{"formula": "Sr2PbTiO6", "sg": "#123", "xc": "DFT (PBEsol)", "K0 [GPa]": 152}
{"formula": "InAlPSb", "sg": "P3m1", "xc": "DFT (PBEsol)", "K0 [GPa]": 59}
{"formula": "Si3GeO8", "sg": "R-3", "xc": "PET-OMAD-S+D3(BJ) (machine-learned potential)", "K0 [GPa]": 310}
{"formula": "TlSe", "sg": "P63/mmc", "case": "started as NiAs type", "xc": "DFT (PBE)", "K0 [GPa]": 40, "experiment": "TlSe (TlSe type (TlSe I), I4/mcm): bulk modulus = 26.8 GPa (polycrystal, 298 K, high-pressure X-ray diffraction)"}
{"formula": "Zr2V3N5", "sg": "R-3m", "xc": "MACE-MPA-0 (machine-learned potential)", "K0 [GPa]": 245}
{"formula": "ZnTe", "sg": "#216", "xc": "PET-MAD-S 1.6 (machine-learned potential)", "K0 [GPa]": 47, "experiment": "bulk modulus = 51 GPa (cubic ZnS type, mean cation polyhedral modulus, equals crystal's by symmetry)"}
{"formula": "Cs2RbTaO8", "sg": "#121", "xc": "MACE-MPA-0 (machine-learned potential)", "K0 [GPa]": 34}
{"formula": "MnCoNi", "sg": "I4mm", "xc": "MACE-MPA-0 (machine-learned potential)", "K0 [GPa]": 107}
{"formula": "Hf2P2S", "sg": "#164", "xc": "DFT (PBE)", "K0 [GPa]": 62}
{"formula": "TaRu2Co", "sg": "#123", "xc": "MACE-MPA-0 (machine-learned potential)", "K0 [GPa]": 271}
{"formula": "Mg4GeSiO8", "sg": "#156", "xc": "SevenNet-l3i5 (machine-learned potential)", "K0 [GPa]": 112}
{"formula": "Ga3P2As", "sg": "#156", "case": "lattice fixed to that of In3P2As", "xc": "r²SCAN+rVV10", "K0 [GPa]": 21}
{"formula": "TiMoC", "sg": "P31m", "xc": "PET-MAD-S 1.6 (machine-learned potential)", "K0 [GPa]": 205}
{"formula": "ScGa2AlN4", "sg": "Cm", "xc": "PET-MAD-S 1.6 (machine-learned potential)", "K0 [GPa]": 178}
{"formula": "α-Sn", "sg": "#227", "xc": "GFN1-xTB (tight binding)", "K0 [GPa]": 59, "experiment": "bulk modulus = 42.6 GPa (α (diamond cubic))"}
{"formula": "Co9Al2Ge", "sg": "P-3m1", "xc": "SevenNet-l3i5 (machine-learned potential)", "K0 [GPa]": 158}
{"formula": "Co2FeCd", "sg": "Fm-3m", "case": "on the lattice of Co2FeAl", "xc": "DFT (PBE)", "K0 [GPa]": 282}
{"formula": "Al2NP", "sg": "#115", "xc": "DFT (PBE)", "K0 [GPa]": 118}
{"formula": "NiCoS2", "sg": "P-3m1", "xc": "MACE-MPA-0 (machine-learned potential)", "K0 [GPa]": 115}
{"formula": "ordered Ta0.5Nb0.5Sb", "sg": "#1", "case": "P1 ordered phase, 69% dissimilar pairs", "xc": "PET-OMAD-S (machine-learned potential)", "K0 [GPa]": 140}
{"formula": "LuYO3", "sg": "#156", "xc": "DFT (PBEsol)", "K0 [GPa]": 159}
{"formula": "TiSiC2", "sg": "#156", "xc": "PET-OMAD-S (machine-learned potential)", "K0 [GPa]": 181}
{"formula": "fcc La", "xc": "DFT-LDA", "K0 [GPa]": 29, "experiment": "bulk modulus = 23.1 GPa (fcc)"}
{"formula": "PbGe11", "sg": "#156", "xc": "PET-OMAD-S (machine-learned potential)", "K0 [GPa]": 57}